First-principles data

With DFT-r2SCAN, we obtain for Cr4AlB4 in Immm a density ρ of 5.80 g/cm3, an energy relative to competing phases of -10 meV/atom, a cohesion energy of 5.12 eV atom⁻¹ and a density of states at the Fermi energy of 0.32 per eV per atom.
With DFT-r2SCAN, we obtain for TaPtAl in F-43m, No. 216 a density ρ of 12.18 g/cm3, an energy relative to competing phases of 26 meV/atom and a cohesion energy of 6.52 eV atom⁻¹.
Calculations on body-centered cubic barium metal with r²SCAN+rVV10 yield a density ρ of 3.63 g/cm3, a cohesion energy of 2.23 eV atom⁻¹ and a density of states at the Fermi energy of 1.137 per eV per atom. In the lab, it shows a density of 3594 kg/m³ (293 K) and a cohesive energy of 179.5 kJ/mol.
With DFT-r2SCAN, we obtain for MgScZr3CN4 in Imm2, No. 44 a density ρ of 5.74 g/cm3, an energy relative to competing phases of 25 meV/atom, a cohesion energy of 6.64 eV atom⁻¹ and a density of states at the Fermi energy of 0.14 per eV per atom.
With DFT-r2SCAN, we obtain for NaSnGe4N7 in P31c (no spin) a density ρ of 5.54 g/cm3 and a cohesion energy of 4.22 eV atom⁻¹.
Calculations on Co2CuAl in I4/mmm, No. 139 with DFT-r2SCAN yield a density ρ of 7.36 g/cm3, a cohesion energy of 4.35 eV atom⁻¹ and a density of states at the Fermi energy of 0.458 per eV per atom.
Calculations on Ba3La2Sb3 in P63/mcm, No. 193 with DFT-r2SCAN yield a density ρ of 5.70 g/cm3, an energy relative to competing phases of 93 meV/atom, a cohesion energy of 3.84 eV atom⁻¹ and a density of states at the Fermi energy of 0.23 per eV per atom.
Calculations on KNb8O14 in P63/mmc, No. 194 with DFT-r2SCAN yield a density ρ of 5.54 g/cm3, an energy relative to competing phases of 112 meV/atom, a cohesion energy of 6.56 eV atom⁻¹ and a density of states at the Fermi energy of 0.22 per eV per atom.
With DFT-r2SCAN, we obtain for HfTi4O10 in P42/mnm, No. 136 a density ρ of 5.42 g/cm3 and a cohesion energy of 6.95 eV atom⁻¹.
With DFT-r2SCAN, we obtain for Hf3TaN2 in Cmcm, No. 63 a density ρ of 13.91 g/cm3, an energy relative to competing phases of 102 meV/atom, a cohesion energy of 7.34 eV atom⁻¹ and a density of states at the Fermi energy of 0.34 per eV per atom.
Calculations on K2Ba5S2 in P-3m1, No. 164 with r²SCAN+rVV10 yield a density ρ of 2.89 g/cm3, an energy relative to competing phases of 43 meV/atom, a cohesion energy of 3.17 eV atom⁻¹ and a density of states at the Fermi energy of 0.52 per eV per atom.
Calculations on Sc2NiSi2 in C2/m with DFT-r2SCAN yield a density ρ of 4.22 g/cm3, an energy relative to competing phases of 3 meV/atom, a cohesion energy of 5.30 eV atom⁻¹ and a density of states at the Fermi energy of 0.42 per eV per atom.
Calculations on Ni21Cd5In9Sb7 in P3 with DFT-r2SCAN yield a density ρ of 9.47 g/cm3, an energy relative to competing phases of 184 meV/atom, a cohesion energy of 3.40 eV atom⁻¹ and a density of states at the Fermi energy of 0.33 per eV per atom.
Calculations on TaNiB2 in Cmcm, No. 63 with DFT-PBEsol yield a density ρ of 11.63 g/cm3, an energy relative to competing phases of 40 meV/atom and a density of states at the Fermi energy of 0.59 per eV per atom. In experiments on TaNiB2 (phase not stated), the density is 10.1 g/cm³.
With DFT-r2SCAN, we obtain for VCo2 in P42/mnm a density ρ of 8.20 g/cm3, an energy relative to competing phases of 76 meV/atom, a cohesion energy of 4.74 eV atom⁻¹ and a density of states at the Fermi energy of 0.87 per eV per atom.
Calculations on LiSr2TaO5 in Ima2, No. 46 with BEEF-vdW yield a density ρ of 5.83 g/cm3 and an energy relative to competing phases of 94 meV/atom.
With r²SCAN+U, we obtain for ZnIn3V4O16 in P2/m, No. 10 a density ρ of 4.55 g/cm3, an energy relative to competing phases of 66 meV/atom and a density of states at the Fermi energy of 0.29 per eV per atom.
Calculations on La4Sn2NF in Pmn21, No. 31 with DFT-r2SCAN yield a density ρ of 5.92 g/cm3, an energy relative to competing phases of 111 meV/atom, a cohesion energy of 5.08 eV atom⁻¹ and a density of states at the Fermi energy of 0.14 per eV per atom.
Calculations on TmPt3 in Pm-3m, No. 221 with DFT-r2SCAN yield a density ρ of 18.77 g/cm3, an energy relative to competing phases of -144 meV/atom and a density of states at the Fermi energy of 0.72 per eV per atom.
With DFT-r2SCAN, we obtain for ReOs3Ir3 in Pbcm, No. 57 a density ρ of 22.37 g/cm3, an energy relative to competing phases of 17 meV/atom, a cohesion energy of 7.71 eV atom⁻¹ and a density of states at the Fermi energy of 0.66 per eV per atom.
Calculations on Rb6Cu3MnTa2Se4S8 in Fddd, No. 70 with DFT-r2SCAN yield a density ρ of 4.03 g/cm3, an energy relative to competing phases of 38 meV/atom and a cohesion energy of 4.00 eV atom⁻¹.
With DFT-r2SCAN, we obtain for GaSi22O44(AsO4) in C2, No. 5 a density ρ of 2.79 g/cm3, an energy relative to competing phases of 27 meV/atom and a cohesion energy of 6.28 eV atom⁻¹.
With DFT-r2SCAN, we obtain for Hg3Ga2Sn6I14Br2Cl8 in P-1, No. 2 a density ρ of 4.41 g/cm3, an energy relative to competing phases of 25 meV/atom and a cohesion energy of 2.37 eV atom⁻¹.
With r²SCAN+rVV10, we obtain for WMoO6 in P21/c a density ρ of 6.11 g/cm3, an energy relative to competing phases of 3 meV/atom and a cohesion energy of 6.15 eV atom⁻¹.